Simulation summary

Crystal  System  Functional  Remark  Result
In-Ga-Zn oxide (amorphous, 1:2:1 metal atomic ratio)  O atom (bonded to 2 In and 1 Ga; 3.11 Å from the defect) at interstitial H (charge -1; as a hydroxyl; nearest metals Ga at 2.3 Å, Ga at 2.3 Å, Zn at 2.8 Å, Zn at 3.0 Å and In at 3.0 Å)  DFT (r2SCAN)  not checked against measurements; a learned potential made the glass; metals trap two of the electrons, and in HSE06 such forms are almost never as stable as charge +1; includes a lasting rearrangement of the glass; without the cell's charged background, about 0.2 eV higher per unit of positive charge; with the core hole its sign may differ  initial-state contribution to the O 1s binding energy shift from the average over O atoms in the defect-free film -0.86 eV; initial-state O 1s core-level binding energy shift relative to the same atom in the defect-free structure -0.65 eV
interstitial O defect in the near-interface region of model 2 of the SiO2/Si(001) stack  8.2 Å into the Si from interface 2, bonded to 2 Si at charge 0, Fermi level at the VBM of Si, against O2 molecules  hybrid DFT (HSE06)  one site in one model; not checked against measurements  defect formation energy in charge state 0 -2.72 eV